DFT results

Task: estimate the r2SCAN result for Al5Ni2Pt [Imm2, orthorhombic].
Answer: density 6.951 g cm⁻³, mean distance to the closest neighbouring atom 2.597 angstrom, a 3.686 angstrom, unit-cell parameter b 3.714 angstrom, lattice parameter c 15.61 angstrom and Pt-site bond length averaged over the 12 nearest neighbours 2.703 angstrom

Task: estimate the PBEsol result for Co3FeSc4 [P4/mmm, tetragonal].
Answer: density 5.909 g cm⁻³, mean distance to the closest neighbouring atom 2.648 angstrom, a 3.071 angstrom, lattice parameter c 12.29 angstrom and Fe-site bond length averaged over the 8 nearest neighbours 2.649 angstrom

Task: estimate the r2SCAN result for Fe2O5SrY [P4/mmm, tetragonal].
Answer: density 5.551 g cm⁻³, mean distance to the closest neighbouring atom 2.097 angstrom, a 3.879 angstrom, lattice parameter c 7.321 angstrom and Sr-site bond length averaged over the 12 nearest neighbours 2.887 angstrom

Q: What does r2SCAN give for BeCd5S3Se3 [P3m1, trigonal]?
A: The density is 4.945 g cm⁻³, the mean distance to the closest neighbouring atom is 2.482 angstrom, the a is 4.122 angstrom, the lattice parameter c is 20.63 angstrom and the Be-site bond length averaged over the 4 nearest neighbours is 2.382 angstrom.

Q: What does r2SCAN give for CaO6PbSn2 [Fm-3m, cubic]?
A: The density is 7.239 g cm⁻³, the mean distance to the closest neighbouring atom is 2.195 angstrom, the a is 8.107 angstrom and the minimum distance from Pb to any other atom is 2.866 angstrom.

Task: estimate the r2SCAN result for Cd5Mg2Se2Te5 [R3m, rhombohedral].
Answer: density 5.086 g cm⁻³, mean distance to the closest neighbouring atom 2.754 angstrom, a 4.527 angstrom, lattice parameter c 77.62 angstrom and Mg-site bond length averaged over the 4 nearest neighbours 2.748 angstrom

Q: What does r2SCAN give for Au2Ga2Mg2Zr [R-3m, rhombohedral]?
A: The density is 8.537 g cm⁻³, the mean distance to the closest neighbouring atom is 2.686 angstrom, the a is 4.372 angstrom, the lattice parameter c is 23.73 angstrom and the Zr-site bond length averaged over the 14 nearest neighbours is 3.053 angstrom.

Task: estimate the r2SCAN result for Hg3S2Te [Cc, monoclinic] (Cc-ordered).
Answer: density 7.566 g cm⁻³, mean distance to the closest neighbouring atom 2.610 angstrom, a 7.517 angstrom, unit-cell parameter b 13.07 angstrom, lattice parameter c 7.513 angstrom and angle between the a and c axes of the conventional cell 109.3 °

Q: What does HSE06 give for HgMg7S6Se2 [P3m1, trigonal]?
A: The density is 3.127 g cm⁻³, the mean distance to the closest neighbouring atom is 2.472 angstrom, the a is 4.082 angstrom, the lattice parameter c is 26.54 angstrom and the Hg-site bond length averaged over the 4 nearest neighbours is 2.546 angstrom.

Q: What does r2SCAN give for HfTa4Mo [Amm2]?
A: The density is 15.21 g cm⁻³, the mean distance to the closest neighbouring atom is 2.792 angstrom, the a is 4.716 angstrom, the unit-cell parameter b is 3.292 angstrom, the lattice parameter c is 14.04 angstrom and the Hf-site bond length averaged over the 8 nearest neighbours is 2.893 angstrom.

Task: estimate the HSE06 result for MgMn3SeTe3 [Amm2, orthorhombic] (remark: not the ground state).
Answer: density 4.307 g cm⁻³, mean distance to the closest neighbouring atom 2.690 angstrom, a 4.463 angstrom, unit-cell parameter b 8.925 angstrom, lattice parameter c 12.60 angstrom and Mn-site bond length averaged over the 4 nearest neighbours 2.724 angstrom

Task: estimate the r2SCAN result for Ti2CN [P-3m1].
Answer: density 5.102 g cm⁻³, mean distance to the closest neighbouring atom 2.122 angstrom, a 2.992 angstrom, lattice parameter c 15.33 angstrom and Ti-site bond length averaged over the 6 nearest neighbours 2.149 angstrom